MoBr₄* → MoBr₃* + Br* on Mo(110) precovered with 14.3 Al/nm², lateral cell area: 1.12 nm² by r2SCAN+rVV10//rev-vdW-DF2 (remark: the same calculation in rev-vdW-DF2 missed its lab check on clean surfaces' barriers; the clean surface's value is doubtful) => TS energy shift, covered minus clean surface, gas-referenced 2.99 eV
surface reaction CH₃CH(CH₃)OH(ads) → CH₃CH(CH₂)OH(ads) + H(ads) on Cp-covered Ru(0001) (1.9 Cp nm⁻²), lateral cell area: 1.59 nm² by RPBE//rev-vdW-DF2 (remark: the clean surface's cell may differ in width) => TS energy shift, covered minus clean surface, gas-referenced 0.50 eV
surface reaction (CH₃)₃CNH₂(ads) → CH₃C(CH₂)(CH₃)NH₂(ads) + H(ads) on Cp-covered Ir(111) (1.9 Cp nm⁻²), lateral cell area: 1.61 nm² by rev-vdW-DF2 (remark: this method missed its lab check on clean surfaces' barriers; the layer has a lower arrangement that the search missed; the clean surface's cell may differ in width) => TS energy shift, covered minus clean surface, gas-referenced 0.48 eV
reaction Rh(acac)(cod)* → Rh(acac)* + cod* on Rh(211) precovered with 11.2 B per nm², 1.78 nm² cell, acac: acetylacetonate, cod: 1,5-cyclooctadiene by RPBE//rev-vdW-DF2 (remark: the barrier may be far too high, as the path may not begin at the reactant's lowest pose; the clean surface was searched harder than the layer; DFT didn't follow the whole path; it binds differently on the clean surface) => TS energy shift, covered minus clean surface, gas-referenced 1.03 eV
reaction Ni(iPr-dad)2* → Ni(iPr-dad)* + iPr-dad* on Ni/Si-terminated NiSi(111) precovered with 7.8 Ni per nm², 1.54 nm² cell, iPr-dad: 1,4-diisopropyl-1,4-diazabutadiene by r2SCAN+rVV10//rev-vdW-DF2 (remark: the same calculation in rev-vdW-DF2 missed its lab check on clean surfaces' barriers; the clean surface's value is doubtful; DFT didn't follow the whole path; it binds differently on the clean surface) => TS energy shift, covered minus clean surface, gas-referenced -0.44 eV
the reaction SiH3Cl* → SiH3* + Cl* on Si-terminated NbSi2(10-12) precovered with 9.1 Cl per nm², 1.53 nm² cell by RPBE//rev-vdW-DF2 (remark: the layer has a lower arrangement that the search missed; the barrier may be too high, as the path starts above the reactants' lowest state; the surface itself rearranges; counts from the reactant's rearranged layer; the top may be too high, as its layer is in a higher form than the reactant's; the search may have missed a lower arrangement of the layer; may include a further rebuilding of the surface; it binds differently on the clean surface) => TS energy shift, covered minus clean surface, gas-referenced 3.38 eV
decomposition of SiH₄* to SiH₃* + H* over silicon-terminated tetragonal MoSi₂(112) with preadsorbed iodine (6.5 atoms/nm²), lateral cell area: 1.24 nm² by RPBE//rev-vdW-DF2 (remark: the layer has a lower arrangement that the search missed; the surface itself rearranges; it binds differently on the clean surface) => TS energy shift, covered minus clean surface, gas-referenced 1.27 eV
the reaction Ti(CH3)Cl3* + H* → Ti(CH3)Cl2* + HCl* on Si-terminated C54-TiSi2(111) precovered with 17.6 H per nm², 1.36 nm² cell by optB88-vdW//rev-vdW-DF2 (remark: the same calculation in rev-vdW-DF2 missed its lab check on clean surfaces' barriers; the layer has a lower arrangement that the search missed; the barrier may be far too high, as the path may not begin at the reactant's lowest pose; the surface itself rearranges; the layer rearranges into a higher form than its reference, and a lower one may exist; the search may have missed a lower arrangement of the layer; may include a further rebuilding of the surface) => TS energy shift, covered minus clean surface, gas-referenced 2.12 eV
MoOCl₄* dissociation into MoOCl₃* and Cl* on Si-terminated Mo₃Si(110) with 14.8 preadsorbed O atoms per nm², lateral cell area: 1.35 nm² by rev-vdW-DF2 (remark: this method missed its lab check on clean surfaces' barriers; the layer has a lower arrangement that the search missed; the surface itself rearranges; the layer rearranges into a higher form than its reference, and a lower one may exist; it binds differently on the clean surface) => TS energy shift, covered minus clean surface, gas-referenced 3.58 eV
reaction AlH3(N(CH3)3)* → AlH2(N(CH3)3)* + H* on Al/Ir-terminated IrAl(110) precovered with 6.8 Cl per nm², lateral cell area: 1.02 nm² by r2SCAN+rVV10//rev-vdW-DF2 (remark: the same calculation in rev-vdW-DF2 missed its lab check on clean surfaces' barriers; the saddle has no imaginary mode on a rigid slab) => TS energy shift, covered minus clean surface, gas-referenced 0.45 eV
bond scission step SiH₂I₂* → SiH₂I* + I* on the Co/Si-terminated (100) facet of CoSi decorated with Co adatoms at 20.5 nm⁻², lateral cell area: 1.17 nm² by optB88-vdW//rev-vdW-DF2 (remark: the same calculation in rev-vdW-DF2 missed its lab check on clean surfaces' barriers; it binds differently on the clean surface; further bonds break past the saddle) => TS energy shift, covered minus clean surface, gas-referenced 0.93 eV
the reaction SiH3CH3* → SiH2CH3* + H* on Si-terminated IrSi(011) (axes b < a < c) precovered with 8.9 CH3 per nm², 1.57 nm² cell by optB88-vdW//rev-vdW-DF2 (remark: the same calculation in rev-vdW-DF2 missed its lab check on clean surfaces' barriers; the layer has a lower arrangement that the search missed; counts from the reactant's rearranged layer; the top may be too high, as its layer is in a higher form than the reactant's; the clean surface's value is doubtful) => TS energy shift, covered minus clean surface, gas-referenced 2.29 eV
reaction Sc(Me-amd)3* → Sc(CH3NC(CH3)NCH2)(Me-amd)2* + H* on Al/Sc-terminated Al3Sc(111) precovered with 6.9 H per nm², 2.03 nm² cell, Me-amd: N,N'-dimethylacetamidinate by optB88-vdW//rev-vdW-DF2 (remark: the same calculation in rev-vdW-DF2 missed its lab check on clean surfaces' barriers; the layer rearranges into a higher form than its reference, and a lower one may exist; the search may have missed a lower arrangement of the layer; it binds differently on the clean surface) => TS energy shift, covered minus clean surface, gas-referenced 0.80 eV
reaction Ni(acac)2* → Ni(acac)* + acac* on Al/Ni-terminated NiAl(110) precovered with 4.9 C2H5 per nm², 1.64 nm² cell, acac: acetylacetonate by optB88-vdW//rev-vdW-DF2 (remark: the same calculation in rev-vdW-DF2 missed its lab check on clean surfaces' barriers; the layer rearranges into a higher form than its reference, and a lower one may exist; getting through the layer probably has a higher barrier; DFT didn't follow the whole path; it binds differently on the clean surface; the clean surface's value is doubtful) => TS energy shift, covered minus clean surface, gas-referenced 1.02 eV